Computed values

## Fe2Co2Ge, (0001) film, about 12 Å thick (on the ordered crystal's own axes), with Ru for the outermost Fe
LDA results
work function: 4.58 eV

## rhombohedral CuAl₃(112̄0) surface in #166, 7.0 Å film
MS-B86bl results
work function: 4.11 eV

## NbMnRuIr in F-43m, (110) surface, 4.4 Å film
TM results
work function: 4.52 eV

## tetragonal LaGa₃Al(100) surface in #107, 11.2 Å film
r2SCAN+SOC results
work function: 3.86 eV

## tetragonal EuGa₄(100) surface in #139, 8.6 Å film
HISS results
work function: 4.10 eV

## monoclinic FePt₃Ga(010) surface in #15, 14.5 Å film
r2SCAN results
work function: 5.29 eV

## tetragonal WMo(100) surface in #129, 6.7 Å film
LDA results
work function: 5.27 eV

## Au2GaSn2 in Cmc21, (010) surface, 19.4 Å film
LDA results
work function: 4.35 eV